According to ωB97M-V//r2SCAN+rVV10, CH4 on SH/H-terminated Ge(100)-(2×1), one of each per dimer, with the SH groups all on one side of the dimer row (molecular adsorption, coverage 0.78 nm⁻²) (remark: not checked against measurements) has an adsorption energy (negative if bound) of -0.16 eV.